Computed values

[r²SCAN+rVV10] CsBa20O20 in P1: bulk modulus = 69 GPa
[r²SCAN+U] CuMg4O5 in C2/m: bulk modulus = 166 GPa
[r2SCAN] GdSn2TaV8O28 in Pc: bulk modulus = 31 GPa
[r2SCAN] Ti6MnCu4Cd2 in I4/mmm: bulk modulus = 127 GPa
[r2SCAN] PbZn31S32 in P-43m: bulk modulus = 76 GPa
[r²SCAN+D4] vanadium pentoxide in C2/m: bulk modulus = 46 GPa [observed: V2O5 (Pmmn): bulk modulus 50 GPa]
[r²SCAN+rVV10] MnGeO4 in Pnma: bulk modulus = 211 GPa
[r2SCAN] Pt4AgAu in P3m1: bulk modulus = 212 GPa
[r2SCAN] SrCu2O2 in I4_1/amd: bulk modulus = 83 GPa
[r2SCAN] LiBe2BO4 in I-42m: bulk modulus = 206 GPa
[r²SCAN+U+rVV10] Cu3O2(O2) in P-1: bulk modulus = 152 GPa
[r2SCAN] NaSr4O4F in I4/m: bulk modulus = 77 GPa